Calculated properties

At the HSE06 level, a Hg dopant on an Al site in wurtzite AlN (most stable geometry for each charge state) (remark: not checked against measurements) shows a CTL (+1/0) referenced to the valence band edge, cell volume changed hydrostatically by -1.5% of 0.572 eV, a CTL (+1/0) referenced to the valence band edge, cell volume changed hydrostatically by +1.5% of 0.579 eV, a Fermi level above E<sub>V</sub> at which the stable charge state changes between +1 and 0, with -2% biaxial strain in the (001) plane of 0.801 eV, a Fermi level above E<sub>V</sub> at which the stable charge state changes between +1 and 0, with +2% biaxial strain in the (001) plane of 0.363 eV, a (+1/0) charge transition level above the VBM at -1% strain under uniaxial stress along [100], most favorable defect orientation of 0.649 eV and a (+1/0) charge transition level above the VBM at +1% strain under uniaxial stress along [100], most favorable defect orientation of 0.580 eV.